Simulation summary

1. phosphosilicate glass with one P to eight Si (modelled as Si32P4O74), reaction Si-O + NH3 → Si-NH2 + H-O of one molecule with one Si-O bond, mean over 3 typical bonds: rev-vdW-DF2 on r2SCAN+rVV10 geometries (remark: barely checked against measurements; the glass is a bond-switching model; probably about 0.2 eV too low, to judge by coupled cluster on molecules; at some sites the attacked bond doesn't fully break; at some sites a higher saddle may lie on the way) saddle-point energy (isolated molecule + pristine glass taken as zero) 1.82 eV, activation energy Ea from the lowest-energy pre-reaction state at the bond 1.99 eV
2. bare Mo(110), reaction [O]* + MoO2Cl2 → Cl* + [O]MoO2Cl* at a full inhibitor layer of pivalic acid (bound by tBuCOOH → C5H9O* + O* + ½ H2; 2.6 per nm²), 1.54 nm² cell: r2SCAN+rVV10 (remark: not checked against measurements; the top may be a constrained point on the way into the layer) TS energy relative to separated reactants -0.33 eV
3. a-Al₂O₃ with an OH site density of 7.2 sites/nm², reaction O-H* + Hf(NMe2)4 → O-Hf(NMe2)3* + HNMe2 (Hf(NMe2)4 = tetrakis(dimethylamido)hafnium) at a full inhibitor layer of acetic acid (bound by AcOH + OH* → C2H3O2* + H2O; 5.4 per nm²), 1.11 nm² periodic slab model: ωB97M-V//r2SCAN+rVV10 (remark: not checked against measurements; one patch of a glass that a learned potential made; the reference layer relaxed to a lower form; the slab has a lower form) TS energy relative to separated reactants 1.06 eV, ΔE‡ (from the adsorbed state) 2.19 eV
4. densified amorphous SiO2, reaction Si-O + HF → Si-F + H-O of one molecule with one Si-O bond, at one 1.63 Å bond picked as typical, with the attacked Si bonded to 4 O, and the leaving O to 2 Si at an angle of 131° to the bond: rev-vdW-DF2 on r2SCAN+rVV10 geometries (remark: barely checked against measurements; the glass is a bond-switching model; probably about 0.2 eV too low, to judge by coupled cluster on molecules; the highest of 2 saddles) saddle-point energy (isolated molecule + pristine glass taken as zero) 1.13 eV, activation energy Ea from the lowest-energy pre-reaction state at the bond 1.38 eV
5. bare Ru(0001) surface, reaction HfCp(NMe2)3 → C11H22HfN3* + H* (by C-H scission; HfCp(NMe2)3 = (cyclopentadienyl)tris(dimethylamido)hafnium) at a full inhibitor layer of trichloro(propyl)silane (bound by Si(nPr)Cl3 → SiC3H7Cl* + 2 Cl*; 1.3 per nm²), 1.57 nm² periodic slab model: rev-vdW-DF2//r2SCAN+rVV10 (remark: not checked against measurements; the inhibitors move aside, over an unknown barrier) TS energy relative to separated reactants -1.10 eV, ΔE‡ (from the adsorbed state) 1.20 eV, TS energy on the inhibited surface relative to that on the uninhibited surface, each at its best site 1.23 eV, E(adsorbed products) − E(separated reactants) -1.64 eV
6. bare W(110), reaction Hf(NMe2)4 → C8H23HfN4* + H* (by C-H scission; Hf(NMe2)4 = tetrakis(dimethylamido)hafnium) at a full inhibitor layer of diethyl sulfide (bound by Et2S → C2H5S* + C2H5*; 2.7 per nm²), less one molecule per cell,, 1.48 nm² cell: rev-vdW-DF2//r2SCAN+rVV10 (remark: not checked against measurements; an unconfirmed saddle; the inhibitors move aside, over an unknown barrier) TS energy relative to separated reactants -0.25 eV, ΔE‡ (from the adsorbed state) 0.56 eV, TS energy on the inhibited surface relative to that on the uninhibited surface, each at its best site 2.79 eV
7. amorphous Si₃N₄ with 4.3×10¹⁴ cm⁻² NH₂ and 4.3×10¹⁴ cm⁻² NH, reaction [C6H4N3]* + HfCl4 → Cl* + [C6H4N3]HfCl3 at a full inhibitor layer of benzotriazole (bound by benzotriazole + NH2* → C6H4N3* + NH3; 3.4 per nm²), 1.16 nm² periodic slab model: ωB97M-V//r2SCAN+rVV10 (remark: not checked against measurements; its edge-sharing tetrahedra may be unusually reactive; one patch of a glass that a learned potential made; the slab has a lower form) TS energy relative to separated reactants 1.02 eV, ΔE‡ (from the adsorbed state) 1.79 eV, E(adsorbed products) − E(separated reactants) -0.49 eV, ΔE, separated reactants → separated products 0.33 eV
8. bare Pt(111), reaction RuO4 → RuO3* + O*, 1.07 nm² cell: r2SCAN+rVV10 (remark: this method missed its lab check on barriers; a structure isn't fully relaxed; its electronic state is in doubt) TS energy relative to separated reactants -1.75 eV